| Crystal | Functional | Result |
|---|---|---|
| orthorhombic perovskite BaTiO$_3$(100) covered by SrN$_2$O$_6$(100) | r²SCAN+rVV10 with HSE06 band edges | barrier height for holes going from SrN$_2$O$_6$ to BaTiO$_3$ -1.03 eV; barrier height for electrons going from BaTiO$_3$ to SrN$_2$O$_6$ 1.23 eV |
| Cu$_2$HgGeS$_4$(001) covered by Cu$_3$NbS$_4$(100) | r²SCAN+rVV10 with HSE06 band edges | barrier height for holes going from Cu$_3$NbS$_4$ to Cu$_2$HgGeS$_4$ -0.691 eV; barrier height for electrons going from Cu$_2$HgGeS$_4$ to Cu$_3$NbS$_4$ 0.804 eV |